Compound, Case, Functional, Remark, Smallest-magnitude principal value of the ⁷³Ge hyperfine tensor [MHz], ⁷³Ge hyperfine principal value A2 (ordered by magnitude) [MHz], Largest-magnitude principal value of the ⁷³Ge hyperfine tensor [MHz]
diamond-cubic Ge, "nitrogen–vacancy pair, at the measured lattice, charge -2, spin 1/2, about Cs symmetry, nucleus: Ge with 4 Ge at 2.45 to 2.47 Å, 4.32 Å from the atom with the most spin, mean of 2 alike", HSE06, probably depends on the cell's size; sensitive to the k-mesh; the isotropic part lacks core polarization, -3.55, -3.64, -6.57